[PBEsol] MoFe2Al (space group Fm-3m, cubic) (remark: not the ground state): E_f = -0.21 eV per atom